compound & case & method & remark & ε(+1/0) − E$_{VBM}$ (monoclinic HfO$_{2}$) [eV] & ε(0/-1) − E$_{VBM}$ (monoclinic HfO$_{2}$) [eV] & ε(-1/-2) − E$_{VBM}$ (monoclinic HfO$_{2}$) [eV] \\
\hline
Si on Hf's site near the interface of monoclinic HfO2(001) on amorphous SiO2 & 1.3 Å into the monoclinic HfO2 from interface 1, at a site bonded to 7 O & TASK & one site in one model; a metastable level in HSE06; the same calculation in HSE06 missed its lab check & 0.31 & 5.30 & 4.66 \\